Relaxed structures from a DFT study of interstitial Cu at the As core of the 30° Shockley partial in AlAs (F-43m)

They can include metastable forms and reference structures, such as a clean host or a free molecule. Learned potentials proposed many of the starting structures, and made any amorphous part.

The defect in the dipole's cell (Al288As288Cu, charge +1), relaxed in r2SCAN:
577
Lattice="21.4726 -19.6914 0.9582 20.3661 19.6914 -0.876 0 0 16.0645" pbc="T T T"
As 12.513 9.423 -0.377
Al 14.851 10.233 -0.254
Al 28.763 10.228 -0.316
As 17.217 6.144 -0.205
As 24.185 6.129 -0.176
Al 26.496 6.94 -0.232
Al 19.543 6.953 -0.173
As 19.513 9.41 -0.186
As 26.462 9.399 -0.235
Al 21.833 10.223 -0.182
As 14.877 12.695 -0.228
Al 17.209 13.511 -0.153
Al 24.144 13.497 -0.177
Al 17.289 3.692 -0.139
Al 24.258 3.672 -0.12
As 21.833 12.682 -0.145
As 17.276 15.971 -0.063
As 24.169 15.957 -0.099
Al 15.242 0.425 0.035
Al 22.07 0.4 0.028
Al 19.606 16.807 -0.04
As 12.996 -0.454 0.124
Al 26.91 -2.862 0.223
Al 13.02 -2.914 0.273
As 29.342 -6.95 0.383
As 31.693 -3.597 0.37
Al 10.737 -6.317 0.459
Al 31.671 -6.08 0.473
As 10.788 -3.904 0.45
As 8.398 -7.018 0.592
Al 6.095 -2.896 0.708
Al 34.047 -2.819 0.827
As 6.148 -0.425 0.85
Al 3.907 0.448 0.958
As 41.281 -0.422 1.066
Al 38.979 0.41 1.13
As 34.213 -0.375 1.226
As 4.236 2.889 1.207
Al 6.593 3.694 1.271
As 6.654 6.152 1.373
Al 34.546 3.744 1.476
As 34.587 6.196 1.51
As 32.238 3.019 1.634
Al 8.999 6.942 1.553
Al 11.347 10.27 1.609
As 9.594 -0.6 1.75
As 11.44 2.826 1.663
As 13.707 6.144 1.708
Al 29.952 6.999 1.655
As 29.935 9.449 1.674
Al 13.764 3.688 1.782
Al 27.724 3.677 1.827
As 20.706 6.133 1.842
As 27.661 6.14 1.769
Al 23.024 6.945 1.832
Al 16.04 6.959 1.789
As 16.022 9.417 1.766
As 22.99 9.403 1.822
Al 18.35 10.23 1.82
Al 25.303 10.213 1.78
As 25.295 12.672 1.814
As 30.08 -0.431 1.919
As 18.458 2.863 1.891
As 25.419 2.856 1.893
Al 20.778 3.677 1.902
As 18.364 12.69 1.857
Al 20.685 13.51 1.873
Al 23.055 16.806 1.936
As 23.255 -0.422 2.037
Al 11.787 0.416 2.046
Al 25.563 0.4 2.003
As 20.739 15.97 1.96
As 16.306 -0.411 2.099
Al 18.613 0.413 2.052
As 18.761 -16.817 2.209
Al 21.074 -15.987 2.17
As 21.144 -13.526 2.247
As 21.081 -3.693 2.178
Al 16.44 -2.864 2.204
Al 23.401 -2.876 2.183
Al 16.529 -12.694 2.308
Al 23.466 -12.707 2.255
As 16.533 -10.236 2.331
As 23.492 -10.246 2.283
Al 18.848 -9.424 2.286
Al 25.82 -9.43 2.325
As 18.824 -6.965 2.267
As 25.812 -6.97 2.296
Al 14.184 -6.166 2.344
Al 21.143 -6.149 2.25
As 14.139 -3.707 2.303
As 28.098 -3.689 2.271
Al 9.533 -3.005 2.326
Al 30.422 -2.832 2.307
Al 32.213 0.666 2.302
Al 28.141 -6.147 2.366
As 30.496 -10.274 2.468
Al 11.887 -9.461 2.458
As 11.884 -7.006 2.491
As 32.84 -6.944 2.513
Al 7.231 -6.211 2.607
Al 35.184 -6.157 2.728
As 7.247 -3.758 2.67
Al 7.492 0.425 2.737
As 35.241 -3.696 2.815
Al 37.594 -2.885 2.911
As 2.843 -0.422 2.975
Al 0.549 0.421 3.034
As 37.82 -0.431 3.115
Al 35.518 0.371 3.215
As 7.817 2.83 3.264
As 35.666 2.855 3.445
Al 33.433 6.98 3.538
Al 10.185 3.601 3.602
As 10.181 6.081 3.591
As 12.513 9.42 3.64
Al 31.143 3.817 3.675
As 31.101 6.254 3.661
Al 12.511 6.946 3.694
Al 28.771 10.234 3.692
As 14.944 2.864 3.831
As 28.887 2.856 3.824
As 17.212 6.136 3.812
As 24.19 6.133 3.838
Al 19.539 6.95 3.844
Al 26.5 6.951 3.78
As 19.514 9.409 3.829
As 26.466 9.411 3.779
Al 14.848 10.237 3.763
Al 21.835 10.225 3.834
As 14.868 12.702 3.791
Al 24.158 13.508 3.838
As 21.947 2.857 3.919
Al 17.279 3.681 3.881
Al 24.257 3.675 3.893
As 21.844 12.687 3.869
Al 17.201 13.512 3.867
As 24.216 15.974 3.914
As 26.688 -0.423 4.046
Al 22.098 0.403 4.034
Al 28.993 0.378 3.964
As 17.258 15.972 3.962
Al 19.587 16.805 3.979
As 19.796 -0.418 4.053
Al 15.089 0.42 4.07
As 22.223 -16.81 4.172
Al 17.601 -15.997 4.231
Al 24.551 -15.98 4.181
As 17.613 -3.7 4.203
As 24.576 -3.697 4.213
Al 19.926 -2.871 4.178
Al 26.9 -2.87 4.247
As 12.745 -0.41 4.192
As 17.67 -13.53 4.301
As 24.627 -13.521 4.266
Al 19.985 -12.708 4.263
Al 26.959 -12.704 4.33
As 20.003 -10.245 4.291
As 26.996 -10.24 4.346
Al 22.324 -9.428 4.287
As 15.356 -6.977 4.333
As 22.308 -6.968 4.267
Al 17.672 -6.158 4.279
Al 24.634 -6.154 4.291
Al 12.963 -2.851 4.273
As 13.075 -10.26 4.429
Al 15.384 -9.437 4.352
As 29.346 -6.945 4.398
As 31.707 -3.588 4.382
Al 29.332 -9.421 4.452
Al 10.664 -6.179 4.457
Al 31.676 -6.076 4.487
As 10.607 -3.629 4.476
As 8.379 -6.999 4.611
Al 6.164 -2.891 4.723
Al 34.085 -2.85 4.829
As 6.436 -0.43 4.817
Al 4.09 0.417 4.945
Al 32.283 0.665 4.891
As 41.214 -0.423 5.095
Al 38.917 0.413 5.166
As 4.267 2.872 5.214
As 34.423 -0.442 5.26
Al 6.611 3.683 5.27
As 6.663 6.145 5.377
Al 34.569 3.748 5.477
As 34.595 6.2 5.53
Al 9.003 6.941 5.563
Al 11.347 10.272 5.624
As 11.395 2.8 5.705
As 32.281 2.998 5.655
As 13.695 6.125 5.729
Al 29.945 7 5.687
As 29.922 9.452 5.696
Al 13.742 3.663 5.81
Al 27.714 3.679 5.817
As 27.654 6.142 5.783
Al 16.032 6.949 5.805
Al 23.026 6.943 5.846
As 16.018 9.41 5.78
As 22.989 9.401 5.838
Al 18.348 10.226 5.835
Al 25.302 10.208 5.799
As 25.287 12.665 5.836
As 18.463 2.864 5.905
As 25.411 2.857 5.906
Al 20.783 3.677 5.918
As 20.708 6.133 5.858
As 18.366 12.686 5.868
Al 20.687 13.509 5.885
Al 23.059 16.811 5.937
As 30.277 -0.364 5.961
Al 18.633 0.414 6.037
Al 25.531 0.4 6.035
As 20.744 15.97 5.965
As 16.326 -0.411 6.054
As 23.232 -0.425 6.066
As 18.746 -16.816 6.226
Al 21.063 -15.985 6.188
As 21.078 -3.694 6.203
Al 23.397 -2.877 6.203
Al 16.515 -2.849 6.209
As 21.14 -13.524 6.264
Al 16.536 -12.693 6.324
Al 23.462 -12.699 6.273
As 23.493 -10.239 6.299
Al 18.852 -9.425 6.306
Al 25.822 -9.422 6.344
As 18.825 -6.966 6.291
As 25.821 -6.96 6.313
Al 21.144 -6.151 6.27
As 14.176 -3.692 6.284
As 28.124 -3.667 6.284
Al 30.453 -2.795 6.319
Al 11.657 0.409 6.271
As 16.537 -10.234 6.355
Al 11.892 -9.55 6.445
Al 14.223 -6.199 6.353
Al 28.153 -6.131 6.382
Cu 11.878 -4.61 6.356
As 30.497 -10.275 6.481
As 11.88 -7.062 6.454
As 32.837 -6.942 6.53
Al 7.222 -6.223 6.644
Al 9.494 -2.98 6.645
As 7.215 -3.777 6.726
Al 35.18 -6.155 6.755
As 35.227 -3.694 6.858
Al 37.578 -2.878 6.939
As 2.871 -0.414 6.92
Al 0.57 0.421 7.002
Al 7.357 0.451 6.96
As 37.769 -0.419 7.175
As 9.541 -0.587 7.261
Al 35.467 0.433 7.304
As 7.779 2.865 7.303
As 35.666 2.892 7.474
Al 10.163 3.62 7.636
As 10.173 6.094 7.61
Al 33.427 6.988 7.557
Al 31.122 3.753 7.667
As 31.111 6.208 7.669
Al 12.508 6.95 7.71
As 12.513 9.423 7.655
Al 28.762 10.225 7.726
As 14.968 2.865 7.845
As 28.854 2.882 7.831
As 17.217 6.145 7.827
Al 26.496 6.939 7.802
As 19.513 9.41 7.846
As 26.461 9.398 7.798
Al 14.851 10.233 7.778
As 14.877 12.695 7.804
Al 29.03 0.431 7.914
As 21.945 2.855 7.939
Al 17.29 3.693 7.895
Al 24.258 3.672 7.913
As 24.184 6.129 7.856
Al 19.543 6.953 7.86
Al 21.832 10.222 7.851
As 21.832 12.682 7.887
Al 17.209 13.511 7.879
Al 24.142 13.498 7.858
As 24.164 15.957 7.934
As 26.727 -0.413 8.033
As 17.275 15.97 7.969
Al 19.606 16.807 7.992
As 19.76 -0.415 8.079
Al 15.248 0.429 8.077
Al 22.073 0.401 8.06
As 22.229 -16.811 8.179
Al 24.558 -15.982 8.185
As 17.597 -3.693 8.241
As 24.585 -3.691 8.227
Al 19.914 -2.868 8.199
As 12.996 -0.44 8.158
Al 17.608 -15.99 8.255
As 17.673 -13.526 8.32
As 24.63 -13.523 8.273
Al 19.987 -12.706 8.282
Al 26.964 -12.714 8.339
As 20.007 -10.244 8.309
Al 22.328 -9.426 8.305
As 22.313 -6.966 8.283
Al 17.664 -6.154 8.298
Al 24.639 -6.149 8.306
Al 13.042 -2.884 8.346
Al 26.911 -2.862 8.256
As 26.997 -10.248 8.36
Al 15.373 -9.434 8.37
As 15.345 -6.97 8.374
As 29.342 -6.95 8.415
As 31.693 -3.597 8.402
As 13.055 -10.237 8.467
Al 29.331 -9.425 8.466
Al 10.726 -6.338 8.531
Al 31.671 -6.08 8.506
As 10.78 -3.89 8.52
As 8.388 -7.019 8.627
Al 6.087 -2.893 8.747
Al 34.047 -2.819 8.859
As 6.149 -0.424 8.884
Al 3.906 0.449 8.991
As 41.281 -0.422 9.098
Al 38.979 0.41 9.162
As 4.236 2.89 9.24
As 34.213 -0.375 9.258
Al 6.593 3.693 9.305
As 6.654 6.151 9.405
Al 34.546 3.744 9.509
As 34.587 6.196 9.547
Al 8.999 6.941 9.586
Al 11.347 10.27 9.641
As 11.44 2.825 9.697
As 32.238 3.019 9.668
As 13.707 6.143 9.741
Al 29.953 6.999 9.691
As 29.936 9.448 9.711
As 9.599 -0.604 9.788
Al 13.765 3.688 9.817
As 27.661 6.139 9.802
Al 16.04 6.959 9.823
As 16.022 9.417 9.799
Al 25.304 10.213 9.816
As 25.295 12.672 9.847
As 18.459 2.864 9.924
As 25.42 2.857 9.926
Al 20.779 3.678 9.936
Al 27.724 3.677 9.86
As 20.707 6.134 9.875
Al 23.024 6.946 9.865
As 22.991 9.404 9.855
Al 18.35 10.23 9.853
As 18.364 12.69 9.889
Al 20.685 13.51 9.906
As 30.08 -0.431 9.952
Al 25.563 0.4 10.036
As 20.738 15.97 9.993
Al 23.053 16.806 9.971
As 16.308 -0.411 10.136
As 23.256 -0.422 10.07
Al 11.79 0.417 10.095
Al 18.615 0.414 10.088
As 18.761 -16.817 10.241
Al 21.074 -15.986 10.203
As 21.082 -3.692 10.214
Al 16.449 -2.864 10.249
Al 23.402 -2.875 10.215
As 21.144 -13.526 10.28
Al 16.529 -12.695 10.341
Al 23.466 -12.706 10.288
As 23.492 -10.246 10.315
Al 18.849 -9.424 10.319
As 18.826 -6.965 10.304
As 25.812 -6.97 10.329
Al 21.145 -6.149 10.283
As 28.098 -3.689 10.304
Al 30.422 -2.832 10.339
Al 32.213 0.666 10.335
As 16.533 -10.236 10.367
Al 25.82 -9.43 10.358
Al 14.186 -6.17 10.393
Al 28.141 -6.147 10.399
As 14.15 -3.71 10.35
As 30.496 -10.274 10.5
Al 11.89 -9.464 10.505
As 11.888 -7.01 10.542
As 32.84 -6.944 10.545
Al 9.532 -2.986 10.463
Al 7.232 -6.212 10.654
As 7.241 -3.759 10.701
Al 35.184 -6.157 10.76
As 35.241 -3.697 10.848
Al 7.491 0.424 10.773
Al 37.594 -2.885 10.943
As 2.842 -0.422 11.008
As 37.821 -0.43 11.148
Al 0.549 0.421 11.066
Al 35.518 0.371 11.247
As 7.819 2.829 11.297
As 35.666 2.855 11.478
Al 10.187 3.6 11.638
As 10.182 6.08 11.623
Al 33.432 6.988 11.575
Al 31.143 3.819 11.708
As 31.102 6.254 11.695
Al 12.511 6.946 11.726
As 12.513 9.42 11.673
Al 28.774 10.238 11.734
As 17.212 6.136 11.845
Al 26.501 6.953 11.814
As 26.469 9.412 11.812
Al 14.848 10.237 11.796
As 14.869 12.702 11.823
As 14.944 2.862 11.864
As 28.887 2.857 11.857
Al 17.279 3.68 11.915
Al 24.257 3.675 11.926
As 24.19 6.134 11.87
Al 19.539 6.95 11.877
As 19.515 9.409 11.862
Al 21.835 10.225 11.867
As 21.845 12.687 11.902
Al 17.202 13.512 11.899
Al 24.159 13.508 11.873
As 24.214 15.973 11.947
Al 28.992 0.378 11.997
As 21.948 2.858 11.952
As 17.258 15.972 11.994
Al 19.587 16.805 12.013
As 19.797 -0.418 12.087
As 26.688 -0.423 12.078
Al 15.089 0.417 12.111
Al 22.097 0.404 12.067
As 22.223 -16.81 12.205
Al 24.551 -15.979 12.213
As 17.612 -3.696 12.248
As 24.575 -3.697 12.246
Al 19.921 -2.872 12.214
As 12.75 -0.423 12.225
Al 17.601 -15.996 12.264
As 17.669 -13.53 12.334
As 24.627 -13.521 12.299
Al 19.984 -12.707 12.296
As 20.002 -10.245 12.325
Al 22.323 -9.427 12.32
As 22.307 -6.968 12.3
Al 17.668 -6.152 12.313
Al 24.633 -6.154 12.323
Al 12.961 -2.874 12.337
Al 26.899 -2.87 12.279
Al 26.959 -12.704 12.362
As 26.996 -10.24 12.379
Al 15.377 -9.433 12.387
As 15.358 -6.977 12.379
As 29.346 -6.946 12.431
As 31.707 -3.588 12.414
As 13.072 -10.258 12.476
Al 29.332 -9.421 12.484
Al 10.682 -6.155 12.528
Al 31.676 -6.076 12.52
As 10.65 -3.661 12.529
As 8.391 -6.997 12.644
Al 6.164 -2.894 12.761
Al 34.085 -2.85 12.862
As 6.435 -0.431 12.85
Al 32.283 0.665 12.924
Al 4.09 0.417 12.977
As 41.214 -0.423 13.128
Al 38.917 0.413 13.199
As 4.267 2.872 13.246
As 34.423 -0.442 13.292
Al 6.611 3.682 13.303
As 6.663 6.144 13.409
Al 34.569 3.751 13.51
As 34.594 6.201 13.564
Al 9.003 6.941 13.595
As 11.396 2.795 13.737
As 32.281 2.997 13.687
Al 29.947 7.01 13.719
As 29.935 9.456 13.729
Al 11.347 10.272 13.656
Al 13.742 3.662 13.842
Al 27.714 3.681 13.849
As 13.695 6.125 13.761
As 27.657 6.144 13.815
Al 16.032 6.949 13.838
As 16.019 9.41 13.812
Al 25.303 10.21 13.831
As 18.464 2.863 13.937
As 25.411 2.857 13.939
As 20.709 6.133 13.89
Al 23.026 6.944 13.879
As 22.99 9.401 13.87
Al 18.348 10.226 13.867
As 18.366 12.686 13.901
As 25.291 12.666 13.869
Al 20.688 13.509 13.917
As 30.277 -0.364 13.993
Al 20.783 3.677 13.95
As 20.745 15.97 13.998
Al 23.061 16.81 13.97
As 16.328 -0.419 14.086
As 23.231 -0.425 14.099
Al 18.627 0.412 14.069
Al 25.53 0.4 14.067
Al 21.063 -15.985 14.22
As 21.077 -3.693 14.236
Al 16.443 -2.872 14.241
Al 23.395 -2.877 14.235
As 18.746 -16.816 14.259
As 21.139 -13.524 14.297
Al 23.461 -12.698 14.305
As 23.493 -10.239 14.331
Al 18.848 -9.422 14.338
As 18.823 -6.963 14.324
As 25.821 -6.96 14.345
Al 21.141 -6.15 14.303
As 14.144 -3.714 14.316
As 28.124 -3.668 14.316
Al 11.657 0.401 14.304
Al 16.533 -12.69 14.357
As 16.534 -10.233 14.388
Al 25.822 -9.422 14.376
Al 14.185 -6.171 14.383
Al 28.152 -6.131 14.414
Al 30.453 -2.795 14.351
As 30.498 -10.275 14.514
Al 11.891 -9.463 14.48
As 11.884 -7.013 14.475
As 32.837 -6.942 14.562
Al 7.228 -6.22 14.674
Al 9.529 -3.005 14.658
Al 35.18 -6.155 14.787
As 7.23 -3.772 14.756
As 35.227 -3.694 14.89
Al 37.578 -2.877 14.971
As 2.871 -0.415 14.952
Al 0.57 0.421 15.035
Al 7.363 0.448 14.992
As 37.769 -0.419 15.207
As 9.539 -0.599 15.282
Al 35.467 0.433 15.336
As 7.779 2.864 15.335
As 35.665 2.892 15.506
As 10.173 6.094 15.641
Al 33.425 6.998 15.586
Al 10.163 3.619 15.666
Al 31.121 3.755 15.698
As 31.111 6.208 15.7
Al 12.508 6.95 15.742
Al 29.029 0.431 15.946
As 14.967 2.864 15.876
As 28.853 2.882 15.862
As 21.945 2.855 15.971
As 19.759 -0.416 16.11
As 26.727 -0.413 16.065
As 22.229 -16.811 16.211
Al 24.558 -15.982 16.217
Al 19.904 -2.87 16.229
Al 17.608 -15.99 16.288
As 24.63 -13.523 16.305
Al 19.986 -12.705 16.314
As 20.006 -10.243 16.34
Al 22.327 -9.425 16.337
As 22.313 -6.966 16.315
Al 17.654 -6.148 16.328
Al 24.638 -6.149 16.338
As 17.59 -3.689 16.264
As 24.585 -3.691 16.259
As 17.672 -13.525 16.352
Al 26.964 -12.715 16.371
As 26.997 -10.248 16.392
Al 15.365 -9.428 16.402
As 15.339 -6.967 16.393
As 13.049 -10.233 16.489
Al 29.331 -9.426 16.498
